Calculations on tungsten triselenide in P4/ncc, no. 130 (biaxial ε∥ = -3%, (001) plane) with rev-vdW-DF2 yield a computed energy gap of 0.24 eV.
With HSE06@PBE, we obtain for sodium metasilicate in Cmc21, no. 36 (biaxial ε∥ = +2.4%, (010) plane) a computed energy gap of 5.53 eV.
Calculations on C5Hf3Nb3 in Cm, no. 8 (biaxial ε∥ = -1%, (100) plane) with DFT (PBE) yield a computed energy gap of 0.00 eV.
With DFT (PBEsol), we obtain for vacancy-ordered double perovskite potassium hexachlorotitanate a computed energy gap of 2.04 eV.